Formula; Case; Method; Remark; Result
otherwise uncovered germanium (001) surface with 2×1 periodicity; "reaction Ga(C2H5)2* → GaC2H5* + H* + C2H4(g) (β-hydride elimination; the group's β H atom goes to a surface Ge atom that is three or more bonds from its site) at the two atoms of one dimer (Ge-Ga(C2H5)2 and Ge-H), 2.56 nm² surface cell"; RPBE//r2SCAN+rVV10; "not checked against measurements; the surface rearranged as it relaxed"; "energy barrier 1.00 eV; reverse reaction barrier relative to the adsorbed product state 0.57 eV"
α-quartz SiO2(0001) with a silanol number of 9.7 OH/nm² (all geminal); "etch step (*O)SiF3 + H(g) → *O• + SiHF3(g) (H• breaking the last Si-O back bond, from the Si side; once the site has reacted with 1 HF), 1.44 nm² surface cell"; HSE06-D3(BJ)//r2SCAN+rVV10; "this method missed its lab check on barriers; a lower path may exist; semilocal DFT tends to lower or remove radicals' barriers"; "activation energy from the adsorbed state 1.85 eV; transition-state energy relative to the separated reactants 1.84 eV; activation energy of the reverse reaction starting from the adsorbed products 0.16 eV; ΔE_overall (maximum of later-state minus earlier-state energy, incl. desorption) 2.10 eV"
hydroxylated wurtzite ZnO(10-10) with 3.0 terminal OH, 3.0 bridging OH and 3.0 H2O per nm²; reaction O-H* + Ti(OiPr)4 → O-Ti(OiPr)3* + iPrOH (first ligand exchange), 1.34 nm² surface cell; r2SCAN+rVV10; "this method missed its lab check on barriers; crowded by its periodic images"; "activation energy from the adsorbed state 0.23 eV; transition-state energy relative to the separated reactants -1.41 eV"
β-Si3N4(0001) with NH2 at 6.0 × 10¹⁴ cm⁻² and NH at 6.0 × 10¹⁴ cm⁻²; reaction N-H* + SiH3(NEt2) → N-SiH3* + HNEt2 (first ligand exchange), 1.50 nm² supercell; HSE06-D3(BJ)//r2SCAN+rVV10; r2SCAN+rVV10 missed its lab check on barriers; "activation energy from the adsorbed state 1.23 eV; transition-state energy relative to the separated reactants 0.64 eV; reverse barrier height measured from the adsorbed product state 1.43 eV; effective activation barrier E_eff (maximum height of any state above any preceding state, desorption included) 1.23 eV"